Computed values

[SevenNet-l3i5 (machine-learned potential)] Zn3CuO4 in Pm-3m: Debye temperature (elastic) = 442.7 K
[DFT-r2SCAN] In₃Ga₂Al₂As₇ in #119, Hg(Al), 1-in-4 replacement: lattice parameter along the a axis = 4.143 Å, c-axis length = 41.58 Å, doped-site bond distance d_avg, averaged over the 4 nearest neighbours = 2.624 Å, relative change in volume per atom = 1.431 %
[DFT-PBEsol] Nb₄CoP in #124, Te(P), 1-in-4 replacement: substitution energy = 3.32 eV
[DFT-HSE06] Nb₄W₃Mo₂ in #164, (101̄0) face, 7.8 Å thick film (remark: doubtful): density of states within about 0.2 eV of the Fermi energy = 0.700 states/eV per atom
[r²SCAN+D3(BJ)] Sc2Cu2Si3 in P21/m, neutral Cu-on-Sc antisite (12-fold site), 28-atom cell, from the pure elements: formation energy E_f = 3.22 eV
[DFT-r2SCAN] CaCoNiGe2 in I-4m2, (100) surface, 5.9 Å film (remark: doubtful): total magnetic moment per atom = 0.11 μ_B/atom
[DFT-r2SCAN] Mg₄YAg in #51, (001) face, 7.6 Å thick film: surface energy γ = 1.02 J/m^2
[DFT-r2SCAN] TlAgMnSnBr₆ in #146: cell volume per atom = 31.2 A^3/atom
[DFT-PBEsol] FeCoHfSi2 in I-4m2: density of states within about 0.4 eV of the Fermi energy = 0.569 states/eV per atom
[DFT-r2SCAN] TiAl3 in I4/mmm, Sc substituting for Al (site 2 of 5), 8.33% Sc: density of states within about 0.4 eV of the Fermi energy = 0.489 states/eV per atom
[DFT-r2SCAN] Cu₄AlGa₃O₈ in #12: formation energy referenced to the P63/mmc phases of CuAlO₂ and CuGaO₂ = 6.921 meV/atom
[DFT-r2SCAN] BaPbCl4 in P4/mmm, (101) surface, 12.2 Å film: E_vac − E_VBM = 7.26 eV
[HSE12s] B3 ZnO, Mn(Zn), 1-in-27 replacement (remark: doubtful): theoretical maximum gap around the Fermi energy = 2.307 eV; vs experiment: undoped ZnO (zinc blende, F-43m): band gap = 3.27 eV
[DFT (LDA)] Nb2Mo2S5Se3 in P1, P substituting for Se (site 1 of 3), 1 in 6 (remark: doubtful: it includes the strain energy of another functional's geometry): substitution energy = 1.31 eV
[DFT-r2SCAN] Sc₂ZrO in #194, (101̄0) face, 10.9 Å thick film: density of states within about 0.2 eV of the Fermi energy = 0.978 states/eV per atom
[DFT-HSE06] Ca₂MgRh₃ in #194, (101̄0) face, 9.5 Å thick film: theoretical E_gap = 0.00 eV